| Crystal | Symmetry | Theory | Result | measured |
|---|---|---|---|---|
| Rb$_{2}$LaNb$_{2}$O$_{7}$ | Cmcm | DFT-r2SCAN | density 5.54 g/cm^3; energy relative to competing phases -25 meV atom⁻¹; E$_{coh}$ per atom 6.10 eV atom⁻¹; electronic DOS g(E$_{F}$) 0.10 per eV per atom | - |
| Dy$_{2}$Zr$_{2}$O$_{7}$ pyrochlore | - | DFT-HSE06 | density 7.18 g/cm^3; energy relative to competing phases 51 meV atom⁻¹ | Dy2Zr2O7 (fluorite, Fm-3m): density = 7.273 g/cm³ (ceramic, theoretical density) |
| Y$_{6}$Ga$_{2}$Al | Immm | DFT-r2SCAN | density 4.74 g/cm^3; energy relative to competing phases -6 meV atom⁻¹; E$_{coh}$ per atom 4.26 eV atom⁻¹; electronic DOS g(E$_{F}$) 0.43 per eV per atom | - |
| Ta$_{2}$Ge | Pnma | DFT-r2SCAN | density 14.27 g/cm^3; energy relative to competing phases 6 meV atom⁻¹; E$_{coh}$ per atom 6.98 eV atom⁻¹; electronic DOS g(E$_{F}$) 0.33 per eV per atom | - |
| cubic perovskite SrNbO3 | Pm-3m | DFT-r2SCAN | density 5.76 g/cm^3; energy relative to competing phases 4 meV atom⁻¹; E$_{coh}$ per atom 6.44 eV atom⁻¹; electronic DOS g(E$_{F}$) 0.24 per eV per atom | - |
| inverse Heusler Fe$_{2}$CoGa | - | DFT-r2SCAN | density 8.51 g/cm^3; energy relative to competing phases 70 meV atom⁻¹; E$_{coh}$ per atom 4.33 eV atom⁻¹; electronic DOS g(E$_{F}$) 0.69 per eV per atom | - |
| MnIrCl$_{6}$ | C2 | DFT-r2SCAN | density 3.99 g/cm^3; energy relative to competing phases 4 meV atom⁻¹; E$_{coh}$ per atom 3.30 eV atom⁻¹ | - |
| DyNi2Ga | Pmma, orthorhombic | DFT-r2SCAN | density 9.15 g/cm^3; energy relative to competing phases 4 meV atom⁻¹; electronic DOS g(E$_{F}$) 0.46 per eV per atom | - |
| Li6Mg | R-3 | DFT-r2SCAN | density 0.75 g/cm^3; energy relative to competing phases 5 meV atom⁻¹; E$_{coh}$ per atom 1.61 eV atom⁻¹; electronic DOS g(E$_{F}$) 0.48 per eV per atom | - |
| Hf$_{2}$NbAl | Cmcm | DFT-r2SCAN | density 10.26 g/cm^3; energy relative to competing phases 25 meV atom⁻¹; E$_{coh}$ per atom 5.93 eV atom⁻¹; electronic DOS g(E$_{F}$) 0.67 per eV per atom | - |
| Ga$_{3}$AsTeSe$_{2}$ | Cm | rev-vdW-DF2 | density 5.18 g/cm^3; energy relative to competing phases 17 meV atom⁻¹ | - |
| LaRhGa$_{4}$Ge$_{2}$ | R$\bar{3}$m | DFT-r2SCAN | density 6.84 g/cm^3; energy relative to competing phases 111 meV atom⁻¹; electronic DOS g(E$_{F}$) 0.34 per eV per atom | - |
| Sn3O4 | P21/c | DFT-r2SCAN | density 5.94 g/cm^3; energy relative to competing phases 15 meV atom⁻¹; E$_{coh}$ per atom 4.61 eV atom⁻¹ | - |
| NbV$_{2}$B$_{4}$ | Immm | DFT-r2SCAN | density 6.19 g/cm^3; energy relative to competing phases 13 meV atom⁻¹; E$_{coh}$ per atom 6.64 eV atom⁻¹; electronic DOS g(E$_{F}$) 0.37 per eV per atom | - |
| CaZn$_{2}$As$_{2}$ | P$\bar{3}$m1 | r²SCAN+rVV10 | density 5.19 g/cm^3; energy relative to competing phases -95 meV atom⁻¹; E$_{coh}$ per atom 3.14 eV atom⁻¹ | density = 5.06 g/cm³ (CaAl2Si2 type, X-ray density, X-ray diffraction) |
| LaPd$_{2}$GeSb | P4/nmm | r²SCAN+rVV10 | density 8.71 g/cm^3; energy relative to competing phases -34 meV atom⁻¹; E$_{coh}$ per atom 4.96 eV atom⁻¹; electronic DOS g(E$_{F}$) 0.38 per eV per atom | - |